Simulation summary

hexagonal La2O3, defect pair of oxygen-site fluorine and lanthanum-site hafnium, charge -1, spin 1/2, on the O site with 6 La at a mean 2.73 Å, about C1 symmetry, nucleus: Hf with 5 O at 2.04 to 2.13 Å, part of the defect, 4.2 Å from the atom with the most spin by hybrid DFT (HSE06) (remark: the cell is far too small for this state; the isotropic part lacks core polarization) => smallest-magnitude principal value of the ¹⁷⁷Hf hyperfine tensor -0.30 MHz, principal component of A(¹⁷⁷Hf) with the second-largest magnitude -0.43 MHz, ¹⁷⁷Hf A-tensor eigenvalue of largest magnitude 2.81 MHz
zinc-blende SiC, carbon-site lead, charge state +3, 3 unpaired electrons, free-carrier scattering neglected by r2SCAN + T-matrix and Boltzmann transport (remark: this method missed its lab check on dopants that give free carriers; the defect's scattering is probably a little low; leaves out scattering by the defect's spin or reorientation) => defect concentration nd that lowers κL by 10% at room temperature 2.4e+18 cm⁻³, defect concentration nd that lowers κL by 50% at room temperature 3.3e+19 cm⁻³
N_O + F near the interface of amorphous Al2O3 on amorphous InGaZnO4, at a depth of 0.2 Å in amorphous InGaZnO4 from interface 1 by HISS (remark: one site in one model; a metastable level in HSE06; the glass itself may hold the carrier; includes a wider rearrangement of the stack; an unsure charge correction; its depth differs with its charge; the same calculation in HSE06 missed its lab check) => Fermi level above the amorphous InGaZnO4 VBM at which charge states +5 and +4 have equal formation energy 0.64 eV
F-terminated bixbyite In2O3(111) (3.4 F nm⁻²), ligand transfer F* + Al(C2H5)3 → C2H5* + AlF(C2H5)2, which hands C2H5 to a top In atom (originally bonded to 3 O and 3 F), 1.78 nm^2 surface supercell by RPBE//r2SCAN+rVV10 (remark: not checked against measurements) => energy of the separated products relative to the separated reactants 0.10 eV, final-state energy before desorption, relative to the separated reactants -0.44 eV, energy to desorb the gaseous product 0.54 eV
InAl3P4 (#215), aluminum-site barium, chemically ordered alloy, elemental reservoirs (Δμi = 0 for all species) by r2SCAN with HSE06 band edges (remark: not converged with the cell's size; not checked against measurements) => ΔHf (EF = E_VBM + Eg/2) 2.11 eV, thermodynamically stable charge state at EF = E_VBM + Eg/2 -1 e
H2O* → OH* + H* on Rh(211) precovered with 7.5 O/nm², cell cross-section 1.07 nm^2 by rev-vdW-DF2 (remark: not checked against measurements) => ΔEr (each adsorbed species calculated separately) 0.15 eV
alpha-quartz GeO2 (P3121), vacancy of O next to interstitial H, charge +1, C1 symmetry, local vibrational mode: the 2nd highest of 4, a bend or wag of H across its bond to O by PBEsol at r2SCAN's lattice => wave number within the harmonic approximation 1249 cm-1
bare monoclinic ZrO2(-111), F atom (bonded to C; F-C 1.31 Å; one of 2 alike) of intact adsorbed hexafluorobutadiene, coverage 0.75 per nm² by PBEsol ΔSCF on r2SCAN+rVV10 geometries (remark: its lab check passed, but had no case like this; at best metastable, as a reacted form is lower) => F 1s binding energy (referenced to the vacuum level of the adsorbate-free surface, calibrated to one measured line) 693.28 eV